According to PBE+D3(BJ), a 2D sheet of rhombohedral Ge2MoCrTe6 (R3, #146) (1 ML) has an E_vac − E_VBM of 4.9 eV. At the r2SCAN level, the (10-10) facet of wurtzite InAs (P63mc, #186) (film thickness 11.2 Å) shows an E_vac − E_CBM of 4.2 eV. Measurements on InAs (cubic, F-43m) find an electron affinity of 4.9 eV. At the PBEsol level, the (10-11) surface of SiSn (R-3m) (10.7 Å film, hydrogen-capped) shows a slab thickness between the outermost non-H nuclei of 9.820 angstrom and a smallest separation between two non-hydrogen atoms of 2.367 angstrom. According to r²SCAN+rVV10, the (11-20) facet of rhombohedral AlGaNAs (R3m, #160) (film thickness 7.1 Å) has an E_vac − E_CBM of 4.0 eV. According to PBEsol, B20 NiSi (remark: doubtful: it includes the strain energy of another functional's geometry) has a ΔHf of -0.5 eV per atom. Experiment gives NiSi (Pnma) a formation enthalpy of -20.5 kcal/mol (298 K). According to rev-vdW-DF2, a 2D sheet of tetragonal Fe2PBr (P4mm, #99) (1 ML) has an average nearest-neighbor distance of 2.361 angstrom, a height difference Δz between the highest and lowest atoms of 3.383 angstrom and an a of 3.485 angstrom. According to PBE, the (110) facet of cubic CdS (F-43m, #216) (film thickness 8.4 Å) has an E_surf of 0.3 J/m^2. At the revPBE level, Ti substituting for Nb (site 2 of 3) in TaNbC2 (P1) (1 in 6) (remark: doubtful: it includes the strain energy of another functional's geometry) shows a substitution energy E_sub of -0.8 eV. At the r²SCAN+D3(BJ) level, a neutral vacant Se site (VSe) in trigonal MoTiS3Se (P3m1, #156) (24-atom simulation cell) shows a mean outward displacement of first-shell atoms from the defect site of 0.235 angstrom and a largest displacement of a host atom of 0.661 angstrom. According to r2SCAN, orthorhombic Ag2Cu2SO (Cmm2, #35) has a ΔHf of -0.3 eV per atom. According to LDA, the (100) surface of SnGeO4 (P-421m) (7.0 Å film) has an E_vac − E_CBM of 6.9 eV. At the WC level, the (010) surface of Sc3Al2N5 (Immm) (6.6 Å film) shows an E_vac − E_CBM of 2.9 eV.